Calculations on neutral antisite Mo on the W sublattice (MoW) (next to 8 W) in TaW5Mo2 (I4/mmm) (32-atom supercell) with r2SCAN+SOC yield a density of states within about 0.4 eV of the Fermi energy of 0.401 states/eV per atom.

Calculations on SrRh6Sn3As (P-6m2) with PBEsol yield a density of states within about 0.4 eV of the Fermi energy of 0.452 states/eV per atom.